Simulation summary

We ran r2SCAN meta-GGA on the (010) MoPt2-type WPt2 surface (5.9 Å thick) and found that its work function is 5.0 eV.

When Pb substituting for Sn (next to 3 Ge and 1 Si) in Sn2Ge7Si7 in Pm (1 in 4) is calculated with rMS-RPBEl (remark: doubtful: it includes the strain energy of another functional's geometry), the substitution energy is 0.7 eV.

We ran MACE-MPA-0 (machine-learned potential) on the (10-11) Cu5Al2 surface in R-3m, no. 166 (11.5 Å thick) (remark: doubtful: the cells may differ in a second way, such as a distortion that only some of them made, so their differences needn't come from the stated change) and found that its surface energy is 1.1 J/m².

When the (100) orthorhombic MgSnN2 surface (14.8 Å thick) is calculated with MS2, the electron affinity is 4.3 eV.